We ran PBEsol on orthorhombic TaNbWMn (space group Imm2) and found that its V/N is 15.3 Å³ per atom.

We ran HISS on monoclinic GaAl₅P₅As (space group Cm) ((001) in-plane biaxial strain of +2%) and found that its theoretical minimum direct band gap is 2.822 eV.